Within HISS, Si dangling bond back-bonded to two Si and one O near the HfO2/Si(001) interface (0.4 Å into the Si from interface 1, the upper (001) face of Si against HfO2, total charge +1, reaction: Si-H + H on an anion → bare Si + H2) (remark: one path at one site in one model; the end was held apart, and is no minimum; the same calculation in HSE06 missed its lab check) is found to have an E_final − [E(isolated DB⁰) + E(H2, gas) + E(h⁺ at Si VBM)] of -0.37 eV.